The recoil ejection of W from the surface of initially clean W(110) with 14.2 H atoms added per nm² (kick along the outward normal to the W atom, which has 10 W-W and 3 W-H bonds to the surface and lies 1.10 Å below the highest atom, 0.85 nm² cell at 0 K, one trajectory after a recoil of 11.39 eV) was studied in r2SCAN molecular dynamics, where its instantaneous restoring force experienced by W at time 16.19 fs equals 3.72 eV/Å, its instantaneous restoring force experienced by W at time 31.59 fs equals 3.48 eV/Å, its instantaneous restoring force experienced by W at time 48.99 fs equals 3.61 eV/Å, its instantaneous restoring force experienced by W at time 69.98 fs equals 3.94 eV/Å, its instantaneous restoring force experienced by W at time 96.1 fs equals 2.90 eV/Å and its instantaneous restoring force experienced by W at time 129.1 fs equals 1.89 eV/Å.